{"compound": "FrTlCl3", "space_group": "Fm-3m", "system": "(110) surface, 15.6 Å film", "method": "r2SCAN+D4", "VBM depth below vacuum [eV]": 6.2}
{"compound": "RuIrCo3", "system": "thin film exposing the (010) face, roughly 7 angstroms thick, using the ordered phase's crystallographic axes, outermost cobalt atoms replaced by rhodium", "method": "HSE", "magnetic moment [μB/atom]": 1.0}
{"compound": "Ba6Se3S2", "space_group": "No. 5", "method": "LAK", "remark": "doubtful: it includes the strain energy of another functional's geometry", "heat of formation [eV atom⁻¹]": -2.1}
{"compound": "Sc4Ge2O", "space_group": "No. 139", "system": "aluminum incorporated on the germanium sublattice (Al_Ge), 1/10 substitution", "method": "GGA-PBEsol", "substitution energy [eV]": 1.4}
{"compound": "Hf3Pd5", "space_group": "P4/mmm", "system": "(110) surface, 4.8 Å film", "method": "MACE-MPA-0 (machine-learned potential)", "γ_surf [J m⁻²]": 1.4}
{"compound": "K2HfH6", "space_group": "P-62m", "system": "(10-10) surface, 16.3 Å film", "method": "PET-OMAD-S (machine-learned potential)", "γ_surf [J m⁻²]": 0.4}
{"compound": "K3HfTa2O9", "space_group": "No. 164", "system": "antimony incorporated on the tantalum sublattice (Sb_Ta), 1/6 substitution", "method": "r²SCAN", "unit-cell edge length a [Å]": 5.714, "cell parameter along the c axis [Å]": 7.003, "mean distance between the dopant and its 6 nearest neighbours [Å]": 1.987, "ΔV/V (per-atom volumes) [%]": -0.261}
{"compound": "Sr2AgBi", "space_group": "No. 225", "method": "GGA-PBEsol", "Voigt–Reuss–Hill shear modulus [GPa]": 22.57, "aggregate Young's modulus Y (VRH) [GPa]": 55.90, "second-order elastic constant C11 [GPa]": 69.27, "second-order elastic constant C12 [GPa]": 18.80, "second-order elastic constant C44 [GPa]": 20.95, "VRH Poisson's ratio": 0.238}
{"compound": "TlHCl2", "space_group": "No. 11", "system": "2D sheet, thickness 1 layer", "method": "HISS+SOC", "calculated bandgap energy [eV]": 4.3}
{"compound": "LaWO4", "space_group": "No. 15", "method": "r²SCAN", "average volume per atom [Å^3/atom]": 14}
{"compound": "Sr2PdNiAs4", "space_group": "No. 6", "system": "copper incorporated on the palladium sublattice (Cu_Pd), 1/4 substitution", "method": "r²SCAN", "unit-cell edge length a [Å]": 4.500, "unit-cell parameter b [Å]": 4.475, "cell parameter along the c axis [Å]": 8.624, "mean distance between the dopant and its 5 nearest neighbours [Å]": 2.485, "ΔV/V (per-atom volumes) [%]": -0.618}
{"compound": "CdHg2SSe2", "space_group": "No. 36", "method": "HSE", "calculated E_g (direct) [eV]": 0.587}
{"compound": "(001) Sc2TiO5 surface", "space_group": "No. 63", "system": "film 15.0 angstroms in thickness", "method": "HSE", "CBM depth below vacuum [eV]": 3.5}
{"compound": "ordered WS0.5Se1.5", "space_group": "No. 25", "system": "neutral tungsten monovacancy (V_W) (site 3 of 4), periodic cell with 24 atoms", "method": "r2SCAN+D3(BJ)", "remark": "doubtful: the moment doesn't fit the electron count, so bands are partly filled on this k-mesh", "net μ_spin per cell [Bohr magnetons]": 1.749, "maximum atom-resolved spin moment [Bohr magnetons]": 0.233}
{"compound": "Zr4Ag3", "space_group": "No. 139", "method": "PET-MAD-S 1.6 (machine-learned potential)", "incompressibility [GPa]": 96}
{"compound": "CsAc2F7", "space_group": "No. 65", "method": "GGA-PBEsol", "remark": "without LO-TO splitting", "highest Γ-point phonon frequency [1/cm]": 441}
{"compound": "HfVMnSi2", "space_group": "No. 12", "method": "PET-OMat-S (machine-learned potential)", "incompressibility [GPa]": 165}
{"compound": "NiAl2B2", "space_group": "No. 127", "method": "r²SCAN", "unit-cell edge length a [Å]": 5.420, "cell parameter along the c axis [Å]": 3.281, "calculated density [g/cm3]": 4.628, "average distance from each atom to its closest neighbor [Å]": 2.041, "average distance between Ni and its 4 nearest neighbours [Å]": 2.182}
{"compound": "Na4Al2Sc2Te5Se3", "space_group": "No. 8", "method": "PET-OMat-S (machine-learned potential)", "heat of formation [eV atom⁻¹]": -1.0}
{"compound": "Hf4Zr3C7", "space_group": "No. 160", "system": "neutral hafnium monovacancy (V_Hf) (site 2 of 4), periodic cell with 42 atoms", "method": "MGGAC", "D(E) averaged from about 0.4 eV below to about 0.4 eV above E_F [states/eV per atom]": 0.247}
{"compound": "AsNbO4", "space_group": "No. 2", "method": "DFT-LDA", "directionally averaged hole effective mass (harmonic mean) [m0]": 1.676}
{"compound": "CaPb2Te3", "system": "thin film exposing the (010) face, with a thickness of about 10 Å", "method": "HSE", "calculated E_g (direct) [eV]": 1.833}
{"compound": "(11-20) NiAs-type cobalt monoantimonide surface", "system": "film 5.7 angstroms in thickness", "method": "HISS", "calculated bandgap energy [eV]": 0.0}
{"compound": "(101) RhPt5Pd4 surface", "space_group": "No. 123", "system": "film 10.9 angstroms in thickness", "method": "r2SCAN+SOC", "remark": "doubtful: it includes the strain energy of another functional's geometry", "γ_surf [J m⁻²]": 2.0}